Simulation summary

the gas-phase dissociative electron attachment e⁻ + P(SiH3)2 → P(SiH3) + SiH3⁻ by PBE0-D3(BJ)//ωB97X-D3(BJ) (remark: not checked against measurements) -> thermochemical onset at 0 K 1.58 eV